Simulation summary

When the point defect V(Sc)^{0} in BaScAsO5 (C2/c) (32-atom simulation cell) is calculated with r²SCAN (remark: doubtful: the cell isn't fully relaxed), the net spin moment of the cell is 3 μB and the largest spin moment on one atom is 0.808 μB.

When the point defect Te(Ca) (site 2 of 2) in tricalcium divanadate (C2/m) (1/12 substitution) is calculated with PBEsol, the net spin moment of the cell is 2 μB.